First-principles data

According to MACE-MPA-0 (machine-learned potential), NaGa4 (I4/mmm) (biaxial ε∥ = -2.4%, (001) plane) has a total energy per atom referenced to zero strain of 3.797 meV/atom and a half-trace of the in-plane stress tensor (compression negative) of -1.277 GPa.